Computed values

H-containing amorphous SiBCN (8 at.% H, simulated as Si28B24N54C8H10), reaction B-C + CH3OH → B-OCH3 + H-C of one molecule with one B-C bond, one 1.53 Å bond picked for low TS energy, with 2 N and 1 C on the attacked B and 2 B and 2 Si on the leaving C, whose other bonds make 86°, 113° and 129° with the reacting bond by PBE0-D3(BJ) on r²SCAN+rVV10 geometries (remark: the glass is a bond-switching model; this glass's gap and easiest reactions may be those of defects) -> theoretical gap of the cell at Γ (before the molecule comes) 4.30 eV, theoretical gap of the cell at Γ (with the molecule beside it, before it reacts) 4.33 eV, theoretical gap of the cell at Γ (at the transition state) 4.33 eV, theoretical gap of the cell at Γ (in the product) 4.37 eV
In-Ga-Zn oxide (amorphous, 2:1:3 metal atomic ratio), O atom (bonded to 2 In and 1 Zn; to 2 In and 2 Zn without the defect; 1.66 Å from the defect) at an O vacancy (charge +2; the missing O was bonded to 3 In and 1 Zn; nearest metals In at 2.2 Å, Zn at 2.4 Å, In at 2.4 Å, In at 2.5 Å and Zn at 2.8 Å) by LAK on r²SCAN geometries (remark: such values missed their lab check; a learned potential made the glass) -> quadrupole coupling C_Q of ¹⁷O 4.93 MHz
O vacancy filled by one H in amorphous In-Ga-Mg oxide, In:Ga:Mg atomic ratio 1:1:1, E_F = E_C, with ½O2 and ½H2 as reference states by HSE06 (relaxed in HSE06) (remark: a learned potential made the glass; not checked against measurements) -> standard deviation over sites of the formation energy (charge +1) 0.39 eV
α-aluminum oxide (#167), defect pair of a Ca-on-Al substitution and a Cu interstitial (Ca_Al–Cu_i), charge +2, spin 1, about C1 symmetry, nucleus: Cu with 6 O at 1.87 to 1.92 Å and 1 Al at 2.27 Å, part of the defect and with the most spin by DFT-HSE06 (remark: transition-metal guests' couplings missed their lab check; much of the isotropic part may be the PAW potential's error; the orbital term is left out, and may be large) -> principal ⁶³Cu hyperfine value (smallest in size) -281 MHz, principal ⁶³Cu hyperfine value (middle in size) -286 MHz, principal ⁶³Cu hyperfine value (largest in size) -311 MHz, core-polarization part of the isotropic ⁶³Cu hyperfine coupling -146 MHz
tetragonal (P42/nmc) HfO2 with Y on 6.25% of the cation sites and compensating vacancies on 1.56% of the O sites, clamped to the polar phase's (111) plane at +1% biaxial strain, in its own lowest orientation, one quasi-random Hf30Y2O63 cell by HSE06 on r²SCAN+rVV10 geometries (remark: the same calculation in r2SCAN+rVV10 missed its lab check; the tetragonal cell is distorted, and is tetragonal only on average) -> energy relative to the polar Pca21 film 34.2 meV per formula unit
H3PO4-mediated Ta–O bond scission in the Ta2O5 model cluster TaO(OH)2-OTaO(OH)2 in water, no additional explicit H2O molecules, 1 mol/L etchant, path in which the incoming group first binds to the metal by ωB97M-V/SMD//B3LYP-D4 (remark: this method missed its lab check; includes the metal's uptake of water; the metal may hold too few waters; forms with a further bridge, which can be much lower, were left out) -> Gibbs energy of the reactant complex relative to the separated reactants (25 °C) -12.0 kJ/mol, Gibbs energy of the first transition state relative to the separated reactants (Ta-O forms, 25 °C) -10.7 kJ/mol, Gibbs energy of the first intermediate relative to the separated reactants (with the bond whole and a new group other than water on the metal, 25 °C) -54.1 kJ/mol, Gibbs energy of the second transition state relative to the separated reactants (Ta-O forms, 25 °C) -42.1 kJ/mol, Gibbs energy of the second intermediate relative to the separated reactants (with the bond whole and a new group other than water on the metal, 25 °C) -80.4 kJ/mol, Gibbs energy of the third transition state relative to the separated reactants (Ta-O breaks, 25 °C) -15.6 kJ/mol
gas-phase silylation Ni(tmeda)Cl2 + SiH2Cl2 → Ni(SiHCl2)(tmeda)Cl + HCl, tmeda: tetramethylethylenediamine by ωB97M-V//ωB97X-D3(BJ) (remark: not checked against measurements; spin-contaminated) -> activation enthalpy at 298 K (from separated reactants, singlet path) 137.3 kJ/mol
initially bare cubic TaN(100), after adsorbing 7.8 O per nm², 0.77 nm² cell by r²SCAN+rVV10 (remark: a rebuilt layer, which a real surface needn't reach; from a provisional projection; r2SCAN+rVV10's magnetism here may be an artefact; the starting surface has a lower form) -> mean ICOHP of the intact back bonds to N before the modification (surface Ta bonded to 1 O of the added atoms) -4.08 eV, mean ICOHP of the intact back bonds to N after the modification (surface Ta bonded to 1 O of the added atoms) -4.11 eV
amorphous gallium-zinc oxide (2:1 Ga:Zn), Zn atom (with a share of the trapped electrons; neighbours O at 1.93, 1.97 and 2.16 Å; nearest metal Ga at 2.37 Å; 4.59 Å from the defect) at an O vacancy holding one H (charge -1; as H on metal; the missing O was bonded to 2 Ga and 1 Zn; nearest metals Zn at 1.8 Å, Ga at 1.8 Å, Ga at 2.4 Å, Ga at 3.0 Å and Ga at 3.2 Å) by DFT-r2SCAN (remark: a learned potential made the glass; it may ionize in a larger cell; metals trap two of the electrons) -> gain of s electrons in the atom's sphere (relative to the same atom without the defect) 0.10
Cu (fcc) sigma-3 (112)[1-10] symmetric tilt grain boundary containing Nb, one segregated atom for every 0.63 nm² of boundary by DFT-PBEsol (remark: only its sign in r2SCAN was checked against measurements) -> Rice-Wang change in the work of separation per solute atom (negative if embrittling) (solute left where the cleavage finds it) 0.42 eV
intermediate for aqueous cleavage of the Sn-O bond in the SnF3-OSn(OH)3 cluster model of SnO2 by HF in the presence of H3O⁺, 3 further explicit waters, etchant at 1 mol/L, its parts already together, a path on which the metal first binds the new group; at this point: with the bond whole and a new group other than water on the metal by ωB97M-V/SMD//B3LYP-D4 -> Sn-O Wiberg bond order (bond to the leaving group) 0.42, intrinsic atomic orbital charge on the central Sn 2.13 e, intrinsic atomic orbital charge on the leaving O -0.84 e
molybdenum (110) (clean starting surface, added chlorine coverage 10.7 nm⁻²), recoil ejection of Cl from the surface, 0.84 nm² slab at 0 K, outermost Cl with 1 bond to substrate Mo, launched at 3.488 eV along the outward normal, single run by r²SCAN molecular dynamics -> force pulling the Cl back (at 13.78 fs) 1.59 eV/Å, force pulling the Cl back (at 25.92 fs) 1.42 eV/Å, force pulling the Cl back (at 43 fs) 1.02 eV/Å, force pulling the Cl back (at 63.5 fs) 0.67 eV/Å, force pulling the Cl back (at 83.49 fs) 0.46 eV/Å, force pulling the Cl back (at 110.01 fs) 0.23 eV/Å
a single Ge adatom on bare InAs(110) by r²SCAN+rVV10 -> distance to the nearest As atom (at the easiest hop's saddle) 2.55 Å, height above the clean surface's outermost atom (at the easiest hop's saddle) 1.29 Å, Bader charge (at the easiest hop's saddle) 0.14 e, magnitude of its Hirshfeld spin moment (at the easiest hop's saddle) 0.05 μB
reaction Rh(acac)(cod)* → Rh(cod)* + acac* on Rh(111) precovered with 23.5 B per nm², 1.57 nm² cell, acac: acetylacetonate, cod: 1,5-cyclooctadiene by r²SCAN+rVV10//rev-vdW-DF2 (remark: the same calculation in rev-vdW-DF2 missed its lab check on clean surfaces' barriers; the surface itself rearranges; an adsorbed state may be short-lived; the layer has a lower arrangement that the search missed; the barrier may be far too high, as the path may not begin at the reactant's lowest pose; the saddle has no imaginary mode on a rigid slab; the search may have missed a lower arrangement of the layer; DFT didn't follow the whole path; the saddle is mainly another motion than the bond's breaking; the slab's lower magnetic state isn't used) -> activation barrier from the adsorbed reactant 0.54 eV
hydroxylated monoclinic HfO2(001) surface (7.6 bridging OH/nm²), C atom (bonded to H and 2 C; one of 3 alike) of intact adsorbed HfCp(NMe2)3, adsorbed at an areal density of 0.95/nm² by r²SCAN on r²SCAN+rVV10 geometries (remark: partly dissociated, with a bond stretched by over 18%; at best metastable, as a reacted form is lower) -> Bader charge of C (ground state) -0.13 e, Bader charge of C (with the core hole, counting its charge) -1.24 e, adsorbate's gain of Bader electrons with the core hole (which overstates the charge transfer) 0.14, range of the initial-state C 1s shifts over the like atoms (highest less lowest) 0.18 eV
amorphous InGaZnO4 with 6.9 OH per nm², C atom (bonded to 3 H and N; one of 10 alike) of intact adsorbed Ta(NMe2)5, coverage 0.86 per nm² by HSE06 ΔSCF on r²SCAN+rVV10 geometries (remark: not checked against measurements; one small patch, and a learned potential made the glass; the surface is metastable, as it has a lower form; at best metastable, as a reacted form is lower) -> core-level C 1s binding-energy shift (relative to C bonded to 3 H and N in gaseous Ta(NMe2)5) -0.71 eV
fluorinated bixbyite In2O3(111), with 10.1 F per nm², etch step HCl(g) → Cl (on 1 In) + H (on 1 O) (HCl splitting its H-Cl bond, starting over In and O), 1.78 nm² cell by ωB97M-V//r²SCAN+rVV10 (remark: not checked against measurements; the surface has many forms, and lower ones may exist) -> adsorption energy before reaction (negative if bound) -0.37 eV, reaction energy (from the separated reactants to the product) -0.87 eV
silicon, defect pair of substitutional In and a Cr interstitial (In_Si–Cr_i), charge 0, spin 5/2, about C3v symmetry, nucleus: Si with 4 Si at 2.32 to 2.36 Å, 4.82 Å from the atom with the most spin, mean of 3 alike by DFT-HSE06 (remark: the isotropic part lacks core polarization) -> principal ²⁹Si hyperfine value (smallest in size) -5.38 MHz, principal ²⁹Si hyperfine value (middle in size) -5.39 MHz, principal ²⁹Si hyperfine value (largest in size) -6.35 MHz
In-Ga-Zn oxide (amorphous, 5:1:6 metal atomic ratio), Ga atom (bonded to 4 O; 2.42 Å from the defect) at an O vacancy with one H 2.7 Å away (charge -1; as H on metal; the missing O was bonded to 2 In and 2 Zn; the metals nearest to the vacant site are In at 1.7 Å, Zn at 1.9 Å, In at 2.0 Å, Zn at 2.7 Å and Ga at 3.6 Å) by DFT-r2SCAN (remark: not checked against measurements; a learned potential made the glass; it may ionize in a larger cell; metals trap two of the electrons, and in HSE06 such forms are almost never as stable as charge +1; without the cell's charged background, about 0.2 eV higher per unit of positive charge; with the core hole its sign may differ) -> initial-state Ga 1s binding-energy shift (relative to its element's mean in the defect-free film) 0.35 eV, initial-state Ga 1s binding-energy shift (relative to the same atom without the defect) -0.05 eV
In-Ga-Zn oxide (amorphous, 1:1:2 metal atomic ratio), metal with a share of the trapped electrons at an O vacancy (charge 0) by LAK ΔSCF on r²SCAN geometries (remark: not checked against measurements; a learned potential made the glass; some sites may ionize in a larger cell; some sites aren't minima in HSE06; some sites include a lasting rearrangement of the glass) -> core-level In 3d binding-energy shift (relative to its element's mean in the defect-free film, mean over 17 sites where that is In) -0.28 eV, core-level In 3d binding-energy shift (relative to its element's mean in the defect-free film, lowest of 17 sites where that is In) -0.82 eV, core-level In 3d binding-energy shift (relative to its element's mean in the defect-free film, highest of 17 sites where that is In) -0.03 eV, scatter (1σ) of the core-level In 3d binding-energy shift (over 17 sites where that is In) 0.21 eV, core-level In 3d binding-energy shift (relative to its element's mean in the defect-free film, mean over the 12 sites where it's bonded to 4 O) -0.29 eV, core-level In 3d binding-energy shift (relative to its element's mean in the defect-free film, mean over the 3 sites where it's bonded to 5 O) -0.18 eV
AuAl2 (Fm-3m), Sn on Au's site by DFT-r2SCAN -> Bader charge of Sn -2.30 e, magnetic moment of Sn 0 μB, relaxation volume 10.8 Å³, shortest Sn-Al distance 2.79 Å
solid Sr(C11H14F6NO3)2 (C11H14F6NO3 has SMILES CCOCCOCCN=C(C=C([O-])C(F)(F)F)C(F)(F)F), molecular crystal in P21, 4 formula units in the primitive cell, hypothetical structure modelled on the Ba analogue by rev-vdW-DF2 -> mean Sr-O bond length 2.628 Å, mean Sr-N bond length 2.849 Å, shortest intermolecular F-H contact 2.24 Å, shortest intermolecular C-H contact 2.55 Å, shortest intermolecular H-H contact 2.12 Å, shortest intermolecular Sr-C contact 4.01 Å
niobium metal (#229), Re on Nb's site at the 1/2⟨111⟩ screw dislocation, b = 1/2⟨111⟩, line direction ⟨111⟩, defect spacing of 8.5 Å along the line by DFT-PBEsol -> distance from Re to its nearest atom (in the bulk) 2.78 Å, Löwdin charge of Re (in the bulk) 0.16 e
HfZrO4 (Pc), Al on Zr's site next to Ta on Hf's site, polar orthorhombic phase, Hf and Zr in alternate (001) planes, charge -1, spin 1/2, about C1 symmetry, nucleus: O with 2 Zr at 2.03 to 2.17 Å and 1 Hf at 2.11 Å, 3.58 Å from the atom with the most spin by DFT-HSE06 -> isotropic ¹⁷O hyperfine coupling a -5.78 MHz, axial ¹⁷O hyperfine coupling b (A∥ = a + 2b) -0.97 MHz, quadrupole coupling eQVzz/h of ¹⁷O 1.52 MHz, field-gradient asymmetry η 0.57, net spin on the atom (in its Voronoi cell) 0.011 electrons, net s spin on the atom (in its PAW sphere) 0.001 electrons
the gas-phase dissociation Cr(C6H6) → Cr + C6H6 by B2GP-PLYP-D3(BJ)//ωB97X-D3(BJ) (remark: not checked against measurements) -> bond dissociation energy at 0 K 0.26 eV
amorphous gallium-zinc oxide (1:1 Ga:Zn), O atom (bonded to 3 Ga; 3.17 Å from the defect) at an O vacancy (charge 0; the missing O was bonded to 2 Ga and 1 Zn; nearest metals Zn at 1.4 Å, Ga at 1.7 Å, Ga at 3.0 Å, Ga at 3.1 Å and Ga at 3.4 Å) by LAK on r²SCAN geometries (remark: such values missed their lab check; a learned potential made the glass) -> quadrupole coupling C_Q of ¹⁷O 5.43 MHz
a-GeSe2, reaction Ge-Se + HBr → Ge-Br + H-Se of one molecule with one Ge-Se bond, at one 2.51 Å bond picked as typical, with the attacked Ge bonded to 3 Se and 1 Ge, and the leaving Se to 3 Ge at angles of 105° and 111° to the bond by r²SCAN on r²SCAN+rVV10 geometries (remark: the same calculation in r2SCAN+rVV10 missed its lab check on reaction energies; a learned potential made the glass) -> reaction energy (from the free gas and the empty glass, negative if favourable) 0.38 eV
Al(100) + 12.6 N/nm² (adsorbed on the bare surface), surface area of 1.27 nm² per cell by rev-vdW-DF2//r²SCAN+rVV10 (remark: a rebuilt layer, which a real surface needn't reach; r2SCAN+rVV10 missed its lab check on level shifts) -> work function 3.77 eV, change in work function from the unmodified surface -0.67 eV
dimolybdenum nitride (#141), vanadium diffusing interstitially by PBEsol on r²SCAN geometries (remark: not checked against measurements; the host's order may not be its lowest; the perfect host can distort, which makes this less sure; too small to resolve in some methods) -> migration barrier (along [010]) -0.10 eV, migration barrier (in all three dimensions) 0.30 eV
layered hexagonal AlN alloyed with Li and Hf (2.08% and 4.17% of the cation sublattice, respectively), flat layers imposed, zero stress, one Al45Hf2LiN48 special quasirandom structure (SQS) by DFT (LDA) (remark: not checked against measurements) -> energy relative to the wurtzite phase 138.6 meV per formula unit
Si3N4, recoiling Si atom, β-Si3N4 structure, bonded to 4 N, 182-atom cell at 0 K, kicked about 3° off [0001], 31° from pointing at a bonded neighbour, on a line that passes 0.1 Å from the Si atom 2.9 Å ahead by r²SCAN molecular dynamics (remark: not checked against measurements; from the kinematics of one head-on collision with a free atom) -> minimum Xe ion energy to give the threshold recoil (for any lasting damage) 176 eV, minimum electron energy to give the threshold recoil (for any lasting damage) 752 keV
H-covered 3C-SiC(001)-2×1, reaction CH4(g) + H* → CH3* + H2(g) (exchange with a surface group; the two bonds swap partners) at a surface Si atom, 1.52 nm² cell by r²SCAN+rVV10 -> length of the new C-Si bond in the product 1.88 Å